stibioclaudetite (SbAsO₃) in No. 14; r2SCAN, on the structure from HSE06+D3, of the electrons alone, at long wavelengths; n (r²SCAN) 2.073; optical birefringence from the r2SCAN functional 0.209
sodium peroxide in No. 189; r2SCAN, on the structure from HSE06, of the electrons alone, at long wavelengths; n (r²SCAN) 1.531; optical birefringence from the r2SCAN functional 0.142
GeOs2AsS2 in Cm; r2SCAN, on the structure from r2SCAN, of the electrons alone; n (r²SCAN) 4.203; optical birefringence from the r2SCAN functional 0.463
LiBiNb₂O₇ in No. 39; r2SCAN, on the structure from HSE06, of the electrons alone, at long wavelengths; n (r²SCAN) 2.120; optical birefringence from the r2SCAN functional 0.309
NaBiNb₂O₇ in No. 19; r2SCAN, on the structure from HSE06, of the electrons alone, at long wavelengths; n (r²SCAN) 2.057; optical birefringence from the r2SCAN functional 0.290
Cs2TiW3O12 in Cm; r2SCAN, on the structure from HSE06, of the electrons alone, at long wavelengths; n (r²SCAN) 2.179; optical birefringence from the r2SCAN functional 0.145
CdBF₄ in No. 12; r2SCAN, on the structure from r2SCAN, of the electrons alone, at long wavelengths; n (r²SCAN) 1.556; optical birefringence from the r2SCAN functional 0.119
OsSiS in Pmn21; r2SCAN, on the structure from PBEsol, of the electrons alone; n (r²SCAN) 3.977; optical birefringence from the r2SCAN functional 0.350